First-principles data

According to PBE, NiMo₄Zr₃Hf₆ [P6₃/mmc] has a heat of formation of -0.2 eV atom⁻¹.
At the PBEsol level, Sn₂GeC [Pmm2] shows a heat of formation of 0.6 eV atom⁻¹.
At the LDA level, NbBiPb₂O₆ [Pmm2] shows a heat of formation of -1.9 eV atom⁻¹.
At the PBEsol level, Sn₂CSi [P4̄m2] shows a heat of formation of 0.7 eV atom⁻¹.
According to PBE, GaSr₂PN₄ [P4mm] (remark: doubtful: it includes the strain energy of another functional's geometry) has a heat of formation of -0.7 eV atom⁻¹.
According to LDA, InGaSe2 [R3m] has a heat of formation of -0.5 eV atom⁻¹.
At the RPBE level, Y₂O₃ (yttria) [R3̄c] (remark: doubtful: it includes the strain energy of another functional's geometry) shows a heat of formation of -3.4 eV atom⁻¹. Experimentally, Y2O3 (Ia-3) has a formation enthalpy of -1906 kJ/mol (298 K).
At the r²SCAN level, Bi₂LiNaO₆ [R3] (remark: doubtful: it includes the strain energy of another functional's geometry) shows a heat of formation of -1.3 eV atom⁻¹.
According to PET-MAD-S 1.6 (machine-learned potential), InBN2 [P3m1] has a heat of formation of 0.0 eV atom⁻¹.
According to WC, TiO [P63/mmc] has a heat of formation of -2.7 eV atom⁻¹. Measurements on TiO (phase not stated) find a formation enthalpy of -543 kJ/mol (298 K).
According to PBEsol, VOF (vanadium(III) oxyfluoride) [Pnma] (remark: doubtful: it includes the strain energy of another functional's geometry) has a heat of formation of -2.4 eV atom⁻¹.
According to PBE, PbSn₂SiO₈ [C2] has a heat of formation of -1.6 eV atom⁻¹.
According to PBE+D3(BJ), SnCdSb₂ [I4̄2d] has a heat of formation of 0.0 eV atom⁻¹.
According to LAK, Zn₅Mg₃O₈ [Pm] (remark: doubtful: it includes the strain energy of another functional's geometry) has a heat of formation of -2.2 eV atom⁻¹.
According to PBE, InCu [R3̄m] has a heat of formation of 0.2 eV atom⁻¹.
According to r²SCAN, Ru₆NbTa [P4/mmm] has a heat of formation of -0.2 eV atom⁻¹.
At the r²SCAN level, cubic perovskite CaHfO3 [Pm-3m] (remark: doubtful: it includes the strain energy of another functional's geometry) shows a heat of formation of -3.6 eV atom⁻¹. Experimentally, CaHfO3 (Pnma) has a formation enthalpy of -433 kcal/mol, or -3.755 eV/atom (298 K).
At the SevenNet-l3i5 (machine-learned potential) level, Heusler AlFe₂V shows a heat of formation of -0.5 eV atom⁻¹.
According to PBE, InAlPSb [Pm] (remark: doubtful: it includes the strain energy of another functional's geometry) has a heat of formation of -0.2 eV atom⁻¹.
At the r²SCAN level, Ba2YNbO6 [Fm-3m] shows a heat of formation of -3.4 eV atom⁻¹.
According to PBEsol, TiSnPb₂O₆ [R3m] has a heat of formation of -1.9 eV atom⁻¹.
At the PBEsol level, Sn₂SSe [Pmm2] shows a heat of formation of -0.4 eV atom⁻¹.
At the rev-vdW-DF2 level, GeSi₂C₃ [P3m1] shows a heat of formation of 0.5 eV atom⁻¹.
At the LDA level, PtCoK₂F₆ [P4/mmm] (remark: doubtful: it includes the strain energy of another functional's geometry) shows a heat of formation of -2.0 eV atom⁻¹.